Computed values

At the r2SCAN level, Mo3P2 (P4/mbm) shows a calculated density of 8.256 g/cm3, an average nearest-neighbor distance of 2.483 angstrom, a unit-cell parameter a of 6.657 angstrom, a unit-cell parameter c of 3.175 angstrom and an avg. NN distance at the P site (9 neighbors) of 2.563 angstrom. At the MACE-MPA-0 (machine-learned potential) level, HfPbSi2O8 (P3) shows a minimum optical phonon frequency ω_min at the Γ point (imaginary modes negative) of -85.36 1/cm.